trigonal ordered Ta0.5Nb1.5Mo (space group P-3m1, #164)
functional: LDA
mean density of states in a window of roughly ±0.2 eV centred on EF: 0.829 states/eV per atom

hexagonal CsRbNi2Cl6 (space group P-6m2, #187)
functional: r2SCAN+rVV10
atomic volume: 24.9 Å³ per atom

trigonal Cu2CdSnO4 (space group P312, #149), neutral vacant copper site, 24-atom cell
functional: PBEsol
mean outward NN displacement Δr around the defect: 0.083 Å
largest displacement of a host atom: 0.145 Å

TiTaSi4 (space group F222), Ge substituting for Si (14-fold site), 1 in 24
functional: r2SCAN
mean density of states in a window of roughly ±0.4 eV centred on EF: 0.261 states/eV per atom

orthorhombic NbW2MoS8 (space group Pmm2, #25), neutral niobium antisite on the sulfur site (next to 2 Mo and 1 W), 24-atom cell
functional: r2SCAN+D3(BJ)
remark: doubtful
mean density of states in a window of roughly ±0.4 eV centred on EF: 0.218 states/eV per atom

MgZnSe2 (space group P3m1), (11-20) surface, 6.2 Å film
functional: PBE0@PBE
ionisation energy: 7.01 eV

D019 Fe3Ge, (0001) surface plane, 8.3 Å film
functional: PBE
workfunction: 4.41 eV

tetragonal ordered ZnS0.8Te0.2 (space group I-4m2, #119), (100) surface plane, 5.9 Å film
functional: LDA
electron affinity: 3.80 eV

monoclinic MgZnCdO3 (space group Cm, #8)
functional: PBE
calculated VBM–CBM gap: 0.82 eV

tetragonal ordered Hf0.5Zr0.5O2 (space group P-4m2, #115), neutral vacant zirconium site, 24-atom cell
functional: WC
calculated max. energy gap near EF: 3.241 eV
calculated HOMO-LUMO gap: 0.099 eV

Ge7Sn (space group Pmn21), neutral Ge-on-Sn antisite, 32-atom cell, Ge-rich
functional: LDA
remark: doubtful: it includes the strain energy of another functional's geometry
ΔEf: 0.42 eV

tetragonal ordered Hf0.5Ti0.5N (space group P4/mmm, #123), (110) surface plane, 8.7 Å film
functional: PBEsol
mean density of states in a window of roughly ±0.2 eV centred on EF: 0.426 states/eV per atom

rhombohedral ordered Cs0.5K0.5Br (space group R-3m, #166), (11-20) surface plane, 5.0 Å film
functional: PBE+D3(BJ)
remark: doubtful: it includes the strain energy of another functional's geometry
specific surface energy: 0.24 J/m²

KRbAgAlF6 (space group F-43m)
functional: PBEsol
bulk modulus: 55 GPa

rhombohedral ordered Cd0.5Zn0.5S (space group R3m, #160), (11-20) surface plane, 3.9 Å film
functional: PBEsol
mean nearest-neighbour (NN) spacing: 2.319 Å
distance between the top and bottom atomic planes of the slab: 2.644 Å
minimum nearest-neighbour distance: 2.238 Å

rhombohedral NaSc3HgSb3As (space group R3m, #160)
functional: vdW-DF-C09
remark: doubtful: it includes the strain energy of another functional's geometry
ΔH_mix relative to NaSc3HgSb4 (P-43m) and NaSc3HgAs4 (P-43m): -2.529 meV atom⁻¹

tetragonal CuSn3O4 (space group P4mm, #99), substitutional aluminum impurity at the tin site (site 3 of 3), 8.33% Al
functional: r2SCAN+rVV10
mean density of states in a window of roughly ±0.4 eV centred on EF: 0.113 states/eV per atom

monoclinic OsSbS (space group P2_1/c, #14), (001) surface plane, 5.8 Å film
functional: PET-OMAD-S (machine-learned potential)
specific surface energy: 1.20 J/m²

L10 CoNi, (110) surface plane, 10.3 Å film
functional: MEAM (force field)
specific surface energy: 1.97 J/m²

monoclinic ordered Hf0.8Zr0.2C (space group C2/m, #12), (110) surface plane, 9.3 Å film
functional: PET-OMAD-S (machine-learned potential)
specific surface energy: 3.69 J/m²

HfTiO4 (space group I-4m2), (100) surface, 5.8 Å film
functional: HSE06
ionisation energy: 7.67 eV

monoclinic ordered Sn0.2Si0.3Ge0.5 (space group Cm, #8), substitutional aluminum impurity at the tin site (site 2 of 2), 1 in 6
functional: PBE
remark: doubtful
substitution energy E_sub: -0.12 eV

monoclinic SnGeSi4N8 (space group Pm, #6)
functional: PBE
a: 7.903 Å
cell parameter along the b axis: 3.041 Å
length of lattice vector c: 8.024 Å

GeTiO3 (space group R-3), sheet, 2 layers
functional: LDA
ionisation energy: 5.42 eV